DFT results

[PBEsol ΔSCF on r2SCAN+rVV10 geometries] bare, unpassivated (001) surface of the C54 polymorph of TiSi2, surface Ti atom (bonded to 8 Si, and to F of the adsorbate; 0.2 Å above the adsorbate-free surface's top heavy atom) beside reacted CF (split into C (on Si and Ti) and F (on Ti)), coverage 0.64 per nm² (remark: its lab check passed, but had no case like this; the thin slab distorts; the surface is metastable, as it has a lower form; other products may be lower): XPS chemical shift of Ti 2p3/2 from the substrate component = 1.06 eV
[PBEsol ΔSCF on r2SCAN+rVV10 geometries] pristine TiN (100) facet, surface Ti atom (bonded to 5 N, and to Si of the adsorbate; level with the adsorbate-free surface's top heavy atom) beside the adsorbed product of the step SiH3(NiPr2) → SiH3* + NiPr2*, coverage 0.86 per nm² (remark: its lab check passed, but had no case like this; the product may have lower forms): XPS chemical shift of Ti 2p3/2 from the substrate component = 0.07 eV